Task: estimate the DFT-HSE06 result for the (101) surface of YbPb (P4/mmm) (11.0 Å film) (remark: doubtful: it includes the strain energy of another functional's geometry).
Answer: surface energy per unit area 0.5 J m-2

Q: What does DFT-r2SCAN give for the SrMgGa4(11-20) surface (P-6m2) (d_slab = 11.0 Å)?
A: The surface energy per unit area is 0.8 J m-2.

Q: What does TM give for the Be2Hf(11-20) surface (P6/mmm) (d_slab = 7.5 Å)?
A: The surface energy per unit area is 3.0 J m-2.

Q: What does WC give for the MgGeSb2(11-20) surface (P3m1) (d_slab = 4.4 Å) (remark: doubtful: it includes the strain energy of another functional's geometry)?
A: The surface energy per unit area is 0.3 J m-2.

Q: What does DFT-PBEsol give for the (100) surface of CuMnBiSe3 (P21/m) (15.1 Å film) (remark: not the ground state)?
A: The surface energy per unit area is 0.3 J m-2.

Task: estimate the DFT-HSE06 result for the (100) surface of Pd2Au2Bi (P4/mbm) (14.5 Å film) (remark: doubtful: it includes the strain energy of another functional's geometry).
Answer: surface energy per unit area 1.0 J m-2

Task: estimate the DFT-r2SCAN result for the NbCo3(001) surface (Pmmn) (d_slab = 9.0 Å) (remark: doubtful: it includes the strain energy of another functional's geometry).
Answer: surface energy per unit area 2.4 J m-2

Task: estimate the DFT-r2SCAN result for the VIrGa(10-10) surface (P-62m) (d_slab = 6.2 Å) (remark: doubtful: the cells may be in different spin or electronic states, so their differences needn't come from the stated change).
Answer: surface energy per unit area 2.3 J m-2

Q: What does vdW-DF3-opt2 give for the NaTl2AlF6(110) surface (Fm-3m) (d_slab = 5.9 Å) (remark: doubtful: it includes the strain energy of another functional's geometry)?
A: The surface energy per unit area is 0.5 J m-2.

Q: What does mBEEF give for the LaScPd2Ga2(10-10) surface (P-3m1) (d_slab = 7.7 Å) (remark: doubtful: it includes the strain energy of another functional's geometry)?
A: The surface energy per unit area is 1.3 J m-2.

Task: estimate the DFT-r2SCAN result for the (010) surface of La2ZnTiO6 (P21/c) (5.6 Å film).
Answer: surface energy per unit area 1.1 J m-2

Q: What does DFT-HSE06 give for the Li2ZnSiS4(100) surface (I-4) (d_slab = 13.8 Å)?
A: The surface energy per unit area is 0.6 J m-2.

Q: What does SOGGA give for the Ca2Zn3Al(010) surface (Cm) (d_slab = 6.7 Å) (remark: doubtful: it includes the strain energy of another functional's geometry)?
A: The surface energy per unit area is 1.1 J m-2.

Q: What does DFT-PBEsol give for the (10-10) surface of Li3NdBi2 (P-3m1) (8.1 Å film)?
A: The surface energy per unit area is 0.9 J m-2.

Task: estimate the optB88-vdW result for the Ir3RhAl4(100) surface (I4/mmm) (d_slab = 10.6 Å) (remark: doubtful: it includes the strain energy of another functional's geometry).
Answer: surface energy per unit area 1.9 J m-2

Q: What does DFT-PBEsol give for the (010) surface of Ta3W2C5 (Immm) (4.4 Å film)?
A: The surface energy per unit area is 1.7 J m-2.

Task: estimate the MACE-MPA-0 (machine-learned potential) result for the Y6MnAs2(10-10) surface (P-62m) (d_slab = 6.7 Å).
Answer: surface energy per unit area 0.7 J m-2

Task: estimate the DFT-r2SCAN result for the Sr4BiBr5(010) surface (C2/m) (d_slab = 9.2 Å).
Answer: surface energy per unit area 0.4 J m-2

Q: What does r2SCAN+D3(BJ)-ATM+SOC give for the (11-20) surface of Na2ThF6 (P-31m) (11.3 Å film)?
A: The surface energy per unit area is 0.5 J m-2.

As measured, SiC (hexagonal, P63mc) has a mean surface energy of 3 J/m².
Q: What does DFT-PBEsol give for the (010) surface of SiC (Cm) (7.4 Å film)?
A: The surface energy per unit area is 1.3 J m-2.

Task: estimate the SCAN+rVV10 result for the Co2AlSi(110) surface (P4/mmm) (d_slab = 3.8 Å) (remark: doubtful: it includes the strain energy of another functional's geometry).
Answer: surface energy per unit area 2.2 J m-2

Q: What does PBEsol+D3(BJ) give for the CaZnO2(10-10) surface (P3121) (d_slab = 6.3 Å) (remark: doubtful: it includes the strain energy of another functional's geometry)?
A: The surface energy per unit area is 1.5 J m-2.

Q: What does DFT-PBEsol give for the RuCu(11-20) surface (P-6m2) (d_slab = 6.5 Å)?
A: The surface energy per unit area is 2.4 J m-2.

Q: What does DFT-r2SCAN give for the (10-10) surface of Rb2NaP (P63/mmc) (9.1 Å film)?
A: The surface energy per unit area is 0.4 J m-2.